Simulation summary

According to r²SCAN, a neutral vacancy on the Al sublattice (site 2 of 2) in ZnAl2SnN4 [Pm] (32 atoms per supercell) has a net μ_spin per cell of 2.994 Bohr magnetons and a max. atomic spin moment ms of 0.665 Bohr magnetons.

According to r²SCAN, a neutral Yb vacancy in YbNi2Si2 [I4/mmm] (25-atom cell, from the pure elements) has an E_form of 4.2 eV.

According to r²SCAN, a neutral Te vacancy (site 3 of 4) in CuGa5Te8 [C2] (42-atom cell, from the pure elements) has an E_form of 2.0 eV.

At the r²SCAN level, the (100) face of V5Cr [Cmmm] (10.4 Å thick) shows a density of states within about 0.2 eV of the Fermi energy of 1.410 states/eV per atom.